First-principles data

[r2SCAN+U+rVV10 shifted to the HSE06 gap] CuCoBr4 (copper cobalt bromide) (I-4): theoretical optical absorption onset relative to Eg = 0.06 eV, absorption threshold for vertical transitions at α = 10 μm⁻¹ = 2.10 eV, coefficient of direct absorption for 589 nm light = 10 per μm, ideal solar cell efficiency for a 0.5 μm thick absorber with direct absorption only = 23.2 %
[r2SCAN+rVV10 shifted to the HSE06 gap] indium monosulfide (C2/m): theoretical optical absorption onset relative to Eg = 0.52 eV, absorption threshold for vertical transitions at α = 10 μm⁻¹ = 2.51 eV, coefficient of direct absorption for 589 nm light = 0.00 per μm, ideal solar cell efficiency for a 0.5 μm thick absorber with direct absorption only = 12.0 %
[r2SCAN+rVV10 shifted to the HSE06 gap] LiInNpBr6 (P-31c): theoretical optical absorption onset relative to Eg = 0.14 eV, absorption threshold for vertical transitions at α = 10 μm⁻¹ = 1.72 eV, coefficient of direct absorption for 589 nm light = 4.1 per μm, ideal solar cell efficiency for a 0.5 μm thick absorber with direct absorption only = 23.7 %
[r2SCAN+rVV10 shifted to the HSE06 gap] α-rubidium telluride (Pnma): theoretical optical absorption onset relative to Eg = 0.11 eV, absorption threshold for vertical transitions at α = 10 μm⁻¹ = 3.62 eV, coefficient of direct absorption for 589 nm light = 0.00 per μm, ideal solar cell efficiency for a 0.5 μm thick absorber with direct absorption only = 8.7 %
[r2SCAN+U shifted to the HSE06 gap] K2WF6 (C2/m): theoretical optical absorption onset relative to Eg = 2.01 eV, absorption threshold for vertical transitions at α = 10 μm⁻¹ = 6.50 eV, coefficient of direct absorption for 589 nm light = 0.00 per μm, ideal solar cell efficiency for a 0.5 μm thick absorber with direct absorption only = 0.2 %
[r2SCAN+U+rVV10 shifted to the HSE06 gap] CsHg2MnCl8 (cesium mercury manganese chloride) (P-1): theoretical optical absorption onset relative to Eg = 0.12 eV, absorption threshold for vertical transitions at α = 10 μm⁻¹ = 4.48 eV, coefficient of direct absorption for 589 nm light = 0.00 per μm, ideal solar cell efficiency for a 0.5 μm thick absorber with direct absorption only = 8.4 %
[r2SCAN+rVV10 shifted to the HSE06 gap] K4Na2BiSb (potassium sodium bismuth antimonide) (P-6m2): theoretical optical absorption onset relative to Eg = 0.22 eV, absorption threshold for vertical transitions at α = 10 μm⁻¹ = 1.96 eV, coefficient of direct absorption for 589 nm light = 19 per μm, ideal solar cell efficiency for a 0.5 μm thick absorber with direct absorption only = 18.7 %
[r2SCAN shifted to the HSE06 gap] AgCu2VSe4 (silver copper vanadium selenide) (P-42m): theoretical optical absorption onset relative to Eg = 0.47 eV, absorption threshold for vertical transitions at α = 10 μm⁻¹ = 2.26 eV, coefficient of direct absorption for 589 nm light = 1.4 per μm, ideal solar cell efficiency for a 0.5 μm thick absorber with direct absorption only = 15.5 %
[r2SCAN+rVV10 shifted to the HSE06 gap] Ag2TiTe3 (C2/m): theoretical optical absorption onset relative to Eg = 0.27 eV, absorption threshold for vertical transitions at α = 10 μm⁻¹ = 1.06 eV, coefficient of direct absorption for 589 nm light = 33 per μm, ideal solar cell efficiency for a 0.5 μm thick absorber with direct absorption only = 16.3 %
[r2SCAN shifted to the HSE06 gap] ZnCrTeO6 (P-31c): theoretical optical absorption onset relative to Eg = 0.07 eV, absorption threshold for vertical transitions at α = 10 μm⁻¹ = 2.44 eV, coefficient of direct absorption for 589 nm light = 0.00 per μm, ideal solar cell efficiency for a 0.5 μm thick absorber with direct absorption only = 15.6 %
[r2SCAN+U shifted to the HSE06 gap] BaWF6 (barium tungsten fluoride) (C2/m): theoretical optical absorption onset relative to Eg = 3.43 eV, absorption threshold for vertical transitions at α = 10 μm⁻¹ = 6.64 eV, coefficient of direct absorption for 589 nm light = 0.00 per μm, ideal solar cell efficiency for a 0.5 μm thick absorber with direct absorption only = 1.3 %
[r2SCAN shifted to the HSE06 gap] Ag2CoTi2S6 (silver cobalt titanium sulfide) (C2/m): theoretical optical absorption onset relative to Eg = 0.21 eV, absorption threshold for vertical transitions at α = 10 μm⁻¹ = 1.75 eV, coefficient of direct absorption for 589 nm light = 13 per μm, ideal solar cell efficiency for a 0.5 μm thick absorber with direct absorption only = 26.3 %